Computed values

- Bi on Ti's site in amorphous Ti35Al15N50, mean over sites: RPBE on r²SCAN geometries (remark: not checked against measurements; a learned potential made the glass; some hops don't start from their lowest state; some hops differ from the host atom's; only 1 site gave a value; sites were chosen for an easy hop of the host's atom) Eb(solute–V_Ti), neighbouring pair, positive for attraction 0.46 eV, excess activation energy of vacancy-mediated hopping over Ti's own (hop barrier difference less vacancy binding) -0.89 eV
- Hf on Ti's site in amorphous TiB2, mean over sites: PBEsol on r²SCAN geometries (remark: not checked against measurements; a learned potential made the glass; sites were chosen for an easy hop of the host's atom) Eb(solute–V_Ti), neighbouring pair, positive for attraction 0.13 eV, migration barrier into a neighboring Ti vacancy 1.70 eV, excess activation energy of vacancy-mediated hopping over Ti's own (hop barrier difference less vacancy binding) -0.16 eV